| Formula | Symmetry | System | Theory | E_f [eV atom⁻¹] |
|---|---|---|---|---|
| CdIn4Sb4S | No. 160 | - | r2SCAN+rVV10 | -0.28 |
| LaIr3B2 | No. 191 | - | r2SCAN | -0.71 |
| pyrochlore La2Ir2O7 | - | - | r2SCAN | -2.21 |
| Cu2MgO4 | I41/a | - | r2SCAN | -1.28 |
| Mg0.25Mn0.75CuSb | No. 216 | random substitutional alloy | r2SCAN | -0.18 |
| Cu2GeTe2.267S0.733 | No. 44 | random substitutional alloy | r2SCAN+rVV10 | -0.14 |
| V0.733Mn0.267B | No. 63 | random substitutional alloy | r2SCAN | -0.76 |
| CdSn0.35Si0.65As2 | No. 122 | random substitutional alloy | r2SCAN+rVV10 | -0.18 |
| Ba2Ca(BO3)2 | No. 12 | - | r2SCAN | -3.10 |
| CuBSeS | No. 9 | - | r2SCAN | -0.31 |
| Al0.733Ru0.267P | No. 216 | random substitutional alloy | r2SCAN | -0.49 |
| TaFe0.25Ru0.75P | No. 62 | random substitutional alloy | r2SCAN | -0.80 |
| Nb2.25Ta0.75B4 | No. 71 | random substitutional alloy | r2SCAN | -0.84 |
| B0.969Mo0.031P | No. 216 | random substitutional alloy | r2SCAN | -0.41 |
| Ba4PtN | No. 12 | - | r2SCAN+rVV10 | -0.60 |
| BaCa3Pd | No. 107 | - | r2SCAN+rVV10 | -0.28 |
| W0.5Mo0.5B | I41/amd | random alloy | r2SCAN | -0.46 |
| Co0.492Au0.508 | No. 225 | random substitutional alloy | r2SCAN | 0.20 |
| r-TiAl2 | - | - | r2SCAN | -0.47 |
| La3InO6 | Cmc21 | - | r2SCAN | -3.21 |
| CdGe0.625Si0.375As2 | No. 122 | random substitutional alloy | r2SCAN+rVV10 | -0.15 |
| CrTa2O6 | No. 136 | - | r2SCAN | -2.85 |
| Cu2ZnSi0.375Sn0.625S4 | No. 31 | random substitutional alloy | r2SCAN | -0.60 |
| Sc2Te | Pnma | - | r2SCAN | -0.92 |